Computed values

Ba3AlS5 (space group No. 140) by r2SCAN+rVV10 => saturation magnetization 0.047 T, spin polarization at the Fermi level -84 %
C34H32CoN6O6 (space group P-1) by r2SCAN+rVV10 => saturation magnetization 0.048 T
Mn4Co2GeSi (space group No. 115) by r²SCAN => saturation magnetization 0.24 T, spin polarization at the Fermi level 75 %
CoAuSb6 (space group No. 12) by r2SCAN+rVV10 => saturation magnetization 0.037 T, spin polarization at the Fermi level 12 %
CeVOSe2 (space group No. 12) by r²SCAN => saturation magnetization 0.37 T, spin polarization at the Fermi level 97 %
K2NpCl7 (space group No. 15) by r2SCAN+U => saturation magnetization 0.073 T
Rb4PaPu3S8 (space group No. 166) by r2SCAN+rVV10 => saturation magnetization 0.44 T, spin polarization at the Fermi level 100 %
SrEuTe2 (space group R-3m) by r2SCAN+rVV10 => saturation magnetization 0.57 T, spin polarization at the Fermi level 100 %
Sc3ZrCu4 (space group No. 123) by r²SCAN => saturation magnetization 0.061 T, spin polarization at the Fermi level 7 %
Ni5Rh6Ir (space group Cmmm) by r²SCAN => saturation magnetization 0.62 T, spin polarization at the Fermi level -23 %
CoPd3 (space group No. 166) by r²SCAN => saturation magnetization 0.63 T, spin polarization at the Fermi level -62 %; vs expt.: CoPd3 (phase not stated): saturation moment per atom = 0.85 μB (extrapolated to 0 K and infinite field, magnetic induction)
Fe5NiPt6 (space group No. 65) by r²SCAN => saturation magnetization 1.38 T, spin polarization at the Fermi level -45 %
C20H28Cl2CoN8O12 (space group No. 2) by r2SCAN+rVV10 => saturation magnetization 0.051 T
FeNi2Pt (space group No. 139) by r²SCAN => saturation magnetization 1.21 T, spin polarization at the Fermi level -66 %
MnRh4Al5 (space group No. 123) by r²SCAN => saturation magnetization 0.25 T, spin polarization at the Fermi level 20 %
Sr2Rh4InSb3 (space group No. 115) by r²SCAN => saturation magnetization 0.031 T, spin polarization at the Fermi level 7 %
Fe4Co8GaSi3 (space group No. 166) by r²SCAN => saturation magnetization 1.51 T, spin polarization at the Fermi level 100 %
Na2PuBr5 (space group No. 63) by r2SCAN+rVV10 => saturation magnetization 0.21 T
Sr2Eu(BO3)2 (space group C2/m) by r²SCAN => saturation magnetization 0.56 T, spin polarization at the Fermi level 90 %
Ba5Ga6 (space group No. 193) by r²SCAN => saturation magnetization 0.061 T, spin polarization at the Fermi level 71 %
Ca2CuRuO6 (space group No. 14) by r²SCAN => saturation magnetization 0.11 T
cubic PbMnO3 by r2SCAN+U => saturation magnetization 0.61 T, spin polarization at the Fermi level 89 %
Y2CoIn (space group No. 123) by r²SCAN => saturation magnetization 0.13 T, spin polarization at the Fermi level -3 %
Na3Cd3OsO8 (space group R-3m) by r²SCAN => saturation magnetization 0.057 T, spin polarization at the Fermi level 100 %
Fe4Pd2Pt3 (space group No. 12) by r²SCAN => saturation magnetization 1.34 T, spin polarization at the Fermi level -66 %
Rb12PuO7 (space group R-3) by r2SCAN+rVV10 => saturation magnetization 0.015 T, spin polarization at the Fermi level -1 %
CoFeSe4 (space group P21/c) by r²SCAN => saturation magnetization 0.12 T, spin polarization at the Fermi level 96 %
LiAc2MoO6 (space group No. 14) by r2SCAN+U => saturation magnetization 0.089 T
TiFe7 (space group No. 229) by r²SCAN => saturation magnetization 1.87 T, spin polarization at the Fermi level -58 %
Cr2TaO6 (space group No. 162) by r2SCAN+U => saturation magnetization 0.64 T, spin polarization at the Fermi level 100 %
CrNiIr2 (space group No. 139) by r²SCAN => saturation magnetization 0.11 T, spin polarization at the Fermi level 52 %
Cr3RhP4 (space group No. 6) by r²SCAN => saturation magnetization 0.32 T, spin polarization at the Fermi level 58 %